Calculations on the etch step (*NH)SiF(CH3)2 + HF(g) + NH3(g) → *NH2 + NH3(g) + SiF2(CH3)2(g) (HF breaking the last Si-N back bond, with NH3 as the proton's relay) on α-cristobalite SiO2(101) surface with 4.9 single silanols/nm² (1.63 nm² surface cell) with transition-state theory on HSE06-D3(BJ)//r²SCAN+rVV10 with a CCSD(T) cluster correction (remark: r2SCAN+rVV10 missed its lab check on barriers; a higher saddle may lie on the way; a proton is already shared or passed in the adsorbed state; the products lie above the transition state; this method's largest rise lies between other states) yield a log10 of the forward rate constant (s⁻¹) at 25 °C, starting from the adsorbed reactant of 3.8, a log10 of the forward rate constant (s⁻¹) at 250 °C, starting from the adsorbed reactant of 8.1 and a log10 of the forward rate constant (s⁻¹) at 600 °C, starting from the adsorbed reactant of 10.4. Calculations on the etch step (*N)2SiF2 + HF(g) + H2O(g) → (*N)SiF3 + *NH + H2O(g) (HF breaking the Si-N back bond, with H2O as the proton's relay; once the site has reacted with 1 HF) on amorphous Si3N4 with 4.3 NH2 and 4.3 NH per nm² (at the Si that starts bonded to F at 1.59, F at 1.60, N at 1.71 and N at 1.73 Å, whose 1.71 Å bond breaks, 1.16 nm² cell) with transition-state theory on rev-vdW-DF2//r²SCAN+rVV10 (remark: r2SCAN+rVV10 missed its lab check on barriers; a proton is already shared or passed in the adsorbed state; its edge-sharing tetrahedra may be unusually reactive; one patch of a glass that a learned potential made; one site of one small amorphous model; the surface is metastable, as it has a lower form) yield a log10 of the forward rate constant (s⁻¹) at 25 °C, starting from the adsorbed reactant of -9.1, a log10 of the forward rate constant (s⁻¹) at 250 °C, starting from the adsorbed reactant of 0.2 and a log10 of the forward rate constant (s⁻¹) at 600 °C, starting from the adsorbed reactant of 5.1. Calculations on the reaction O-AlMe2* + H2O → O-AlMe(OH)* + CH4 (co-reactant's ligand exchange; following O-H* + AlMe3 → O-AlMe2* + CH4; the grafted Al is bonded to two O and one OH of the surface) on hydroxylated monoclinic HfO2(001), with 7.6 bridging OH per nm² (1.06 nm² supercell) with transition-state theory on rev-vdW-DF2//r²SCAN+rVV10 (remark: r2SCAN+rVV10 missed its lab check on barriers; the barrier may be largely the molecule's release from another site) yield a log_10 k(400 °C) for barrier crossing by the adsorbed reactant (k in s⁻¹) of 5.8. Calculations on the reaction SiH2Cl* → SiH2* + Cl* (decomposition of an adsorbed fragment; the group's Cl moves to a surface Si atom that is three or more bonds from its site, and its Si atom bonds to a surface Si atom that is two bonds from its site) at the two atoms of one dimer (Si-SiH2Cl and Si-Cl) on otherwise clean Si(001)-2×1, strained by −1.5% in its plane (2.29 nm² cell) with transition-state theory on RPBE//r²SCAN+rVV10 (remark: r2SCAN+rVV10 missed its lab check on barriers; a state with two lone dangling bonds may have a lower, spin-polarized form; the reference surface relaxed to a lower form) yield a log10 of the rate coefficient for crossing the barrier, in s⁻¹, at 400 °C of 6.9, a log10 of the rate coefficient for crossing the barrier, in s⁻¹, at 600 °C of 8.0, a log10 of the rate coefficient for crossing the barrier, in s⁻¹, at 800 °C of 8.7 and a log10 of the rate coefficient for crossing the barrier, in s⁻¹, at 1000 °C of 9.1. Calculations on the reaction O-H* + Zn(iPr)2 → O-Zn(iPr)* + C3H8 (first ligand exchange) on hydroxylated ZnO (wurtzite) (0001), 5.6 bridging OH/nm^2 (1.08 nm² surface cell) with transition-state theory on r²SCAN+rVV10 (remark: this method missed its lab check on barriers; a barrierless path may exist; a lower path may exist; the polar slab has an unscreened field) yield a base-10 logarithm of the rate constant (s⁻¹) at 100 °C, with the adsorbed state as the initial state of 7.6, a base-10 logarithm of the rate constant (s⁻¹) at 200 °C, with the adsorbed state as the initial state of 8.7, a base-10 logarithm of the rate constant (s⁻¹) at 300 °C, with the adsorbed state as the initial state of 9.5 and a base-10 logarithm of the rate constant (s⁻¹) at 400 °C, with the adsorbed state as the initial state of 10.0. Calculations on the reaction SnH2* → Sn* + H2(g) (elimination from an adsorbed fragment; the group's H leaves with one of its own H atoms) bridging the two atoms of one dimer (Ge and Ge) on clean Ge(001)-(2×1) apart from the reaction site (2.56 nm² surface cell) with transition-state theory on RPBE//r²SCAN+rVV10 (remark: not checked against measurements; the surface rearranged as it relaxed) yield a log k (base 10, s⁻¹) relative to the beginning of the reaction pathway, T = 300 °C of 6.6, a log k (base 10, s⁻¹) relative to the beginning of the reaction pathway, T = 400 °C of 7.5 and a log k (base 10, s⁻¹) relative to the beginning of the reaction pathway, T = 500 °C of 8.2.